Simulation summary

As measured, BeO (P63mc) has a band gap of 10.5 eV. Calculations on wurtzite BeO (space group P63mc) with PBE yield a theoretical band gap of 7.7 eV.
Measurements on ZnS (F-43m) find a band gap of 3.54 eV (β, 300 K). Calculations on zinc-blende ZnS (space group F-43m) with B3LYP yield a theoretical band gap of 3.6 eV.